First-principles data

| compound | space group | system | functional | cell parameter a [Å] | length of lattice vector c [Å] | mean dopant-site bond length (CN = 6) [Å] | relative change in mean atomic volume [%] |
|---|---|---|---|---|---|---|---|
| NbMo3Se4Te4 | P3m1 | V substituting for Mo (next to 6 Se), 1 in 9 | r2SCAN+rVV10 | 3.467 | 26.84 | 2.516 | -0.590 |